Compound & Case & Method & Remark & Bader atomic charge q(O) in the electronic ground state [e] & Q_Bader of O (final state, incl. core-hole charge) [e] \\
\hline
α-cristobalite SiO₂(101) surface with 4.9 single silanol groups per nm² & surface O atom (bonded to Si, and to Ga of the adsorbate; 0.3 Å below the adsorbate-free surface's top heavy atom) beside the adsorbed product of the step O-Ga(NMe2)2* + H → O-Ga(NMe2)(NMeCH2)* + H2 (earlier: Ga(NMe2)3 monomer binds at O-H and loses NMe2 as HNMe2), surface coverage 0.61 nm⁻² & r2SCAN on r2SCAN+rVV10 geometries & the product may have lower forms & -1.48 & -0.83 \\